Calculated properties

When Fm-3m Pt(100) on P63mc GaN(10-10) is calculated with r²SCAN+rVV10 with HSE06 band edges (remark: this method failed a lab check: a barrier's change between two metals on one substrate), the electron injection barrier is 1.82 eV and the hole injection barrier is 1.38 eV. In experiments on Pt on GaN, the Schottky barrier for electrons is 1.1 eV ((0001) face, chemically cleaned, air-exposed surface, I-V) and the Schottky barrier for holes is 1.4 eV (chemically cleaned, air-exposed surface, SXPS).

We ran r²SCAN+rVV10 with HSE06 band edges on cubic RbCl(100) deposited on cubic KBr(100), coincidence cell 2 and found that its VBM of RbCl relative to KBr is -0.724 eV and its CBM of RbCl relative to KBr is 0.0520 eV.

We ran HSE06 + SOC on an Al0.9375Ga0.0625P0.75Sb0.25/GaP heterostructure, strained to GaP (110) and found that its CBM of GaP relative to Al0.9375Ga0.0625P0.75Sb0.25 is 0.889 eV, its VBM of Al0.9375Ga0.0625P0.75Sb0.25 relative to GaP is 0.408 eV, its calculated band gap Eg of Al0.9375Ga0.0625P0.75Sb0.25 is 0.921 eV and its calculated band gap Eg of GaP is 2.22 eV.

When a rock-salt MgO(100)/tetragonal Ca4As2O(001) junction is calculated with r²SCAN+rVV10, the work of separation is 0.607 J/m², the smallest cross-interface atomic separation is 2.47 Å and the dipole-induced potential shift at the interface is -0.639 eV.

When tungsten monocarbide (WC) (R3m) is calculated with r2SCAN, the shear modulus is 262 GPa and the elastic modulus is 645 GPa. When WC (P-6m2) is measured, the shear modulus is 270 GPa (ceramic, typical value). When WC (simple hexagonal, P-6m2) is measured, the Young's modulus is 696 GPa.

When the (111) surface of SrBeSiO4 (P4122) is calculated with r2SCAN (remark: may be polar), the surface energy σ is 1.13 J/m².

When Pm-3m BaZrO3(100) on I4/mmm Ba2SnO4(001) is calculated with r²SCAN+rVV10 with HSE06 band edges, the VBM of BaZrO3 relative to Ba2SnO4 is 0.127 eV and the CBM of BaZrO3 relative to Ba2SnO4 is 0.384 eV.

When a fcc Ag(110)/β-PbF2(111) junction, coincidence cell 2 is calculated with r²SCAN+rVV10, the smallest cross-interface atomic separation is 2.46 Å and the dipole-induced potential shift at the interface is 0.395 eV.